{"compound": "tantalum nitride (Ta4N3)", "space_group": "I4/mmm", "system": "point defect Mg_{Ta}, defect rock-salt structure with ordered vacancies, lowest of the crystallographically distinct sites", "method": "optB86b-vdW on r²SCAN geometries", "remark": "not checked against measurements", "defect formation energy of dissolved Mg, chemical potentials fixed by bulk Mg and bulk Ta [eV]": -0.05}
{"compound": "divanadium nitride (V2N)", "space_group": "P-31m", "system": "bound O–vacancy pair, with the vacancy on the N site,, ground-state N site, CN of O = 6 V, including the cost of creating the vacancy, O delivered from H2O with H2 evolved, N to its elemental state", "method": "RPBE on rescaled r²SCAN geometries", "remark": "not checked against measurements", "E_sol (no ZPE) [eV]": 1.65, "solution energy E_sol with r²SCAN ZPE [eV]": 1.45}
{"compound": "W_i in amorphous Ta3N5", "system": "net charge +3, Fermi energy at midgap, cell average over ground-state sites", "method": "PBEsol on r²SCAN geometries", "remark": "not checked against measurements; a learned potential made the glass; charge or spin leaves the guest in some cells; the glass settled further in some cells; an electronic state is unsure", "solution energy referenced to bulk W [eV]": -3.07, "solution energy (atomic W reference) [eV]": -12.21}
{"compound": "trinickel silicide (Ni3Si)", "space_group": "Pm-3m", "system": "point defect Bi_{Ni}", "method": "RPBE on r²SCAN geometries", "remark": "not checked against measurements", "defect formation energy of dissolved Bi, chemical potentials fixed by bulk Bi and bulk Ni [eV]": 3.89}
{"compound": "Ni2Si", "space_group": "Pnma", "system": "Y on Ni's site, the lowest of the inequivalent sites", "method": "PBEsol on r²SCAN geometries", "remark": "not checked against measurements", "defect formation energy of dissolved Y, chemical potentials fixed by bulk Y and bulk Ni [eV]": 2.14}
{"compound": "titanium tantalum nitride (TiTaN2)", "space_group": "I4_1/amd", "system": "point defect In_{i}, ordered phase of the alloy", "method": "optB86b-vdW on r²SCAN geometries", "remark": "not checked against measurements; it pushes an atom of Ti off its site", "solution energy of In relative to bulk In [eV]": 12.63}
{"compound": "glassy SnO2", "system": "one Kr atom, most stable site in a single supercell, center 2.69 Å from the nearest unperturbed host atom, shortest guest–host distance d(Kr–O) = 2.83 Å", "method": "PBE0-D3(BJ) on r²SCAN+rVV10 geometries", "remark": "not checked against measurements; a learned potential made the glass", "dissolution energy (referenced to the free gas, negative if favorable) [eV]": 0.27}
{"compound": "HfB2", "space_group": "P6/mmm", "system": "Ag on Hf's site, rich limits set by the pure elements or spontaneous vacancies, ignoring other compounds", "method": "r2SCAN", "remark": "not checked against measurements; may not be converged with the cell's size", "solution energy of Ag under Hf-rich conditions, relative to bulk Ag [eV]": 6.08, "solution energy of Ag under B-rich conditions, relative to bulk Ag [eV]": 2.87}
{"compound": "glassy GeO2", "system": "one H2 molecule, most stable site in a single supercell, center 3.01 Å from the nearest unperturbed host atom, shortest guest–host distance d(H–O) = 2.75 Å", "method": "r²SCAN on r²SCAN+rVV10 geometries", "remark": "not checked against measurements; a learned potential made the glass", "dissolution energy (referenced to the free gas, negative if favorable) [eV]": -0.07}
{"compound": "amorphous Y2Si2O7", "system": "one H2 molecule, at one cell's lowest site, centred 2.5 Å from the nearest atom of the undisturbed glass, closest contact H to O 2.17 Å", "method": "r²SCAN on r²SCAN+rVV10 geometries", "remark": "not checked against measurements; a learned potential made the glass", "dissolution energy (referenced to the free gas, negative if favorable) [eV]": -0.09}
{"compound": "hafnium (Hf)", "space_group": "P6_3/mmc", "system": "point defect K_{Hf}", "method": "PBEsol on r²SCAN geometries", "remark": "not checked against measurements", "solution energy of K relative to bulk K [eV]": 3.64}
{"compound": "titanium aluminum nitride (Ti2AlN)", "space_group": "P6_3/mmc", "system": "point defect Au_{Al}", "method": "optB86b-vdW on r²SCAN geometries", "remark": "not checked against measurements", "defect formation energy of dissolved Au, chemical potentials fixed by bulk Au and bulk Al [eV]": 0.07}